[PBE+D3(BJ)] WMo2ReSe8 (P-6m2), +1% biaxial strain in the (0001) plane (remark: doubtful: the average over energy may be far from the value at the Fermi level itself, and can even change the other way): near-Fermi-level density of states (DOS, window half-width ≈ 0.4 eV) = 0.260 states/eV per atom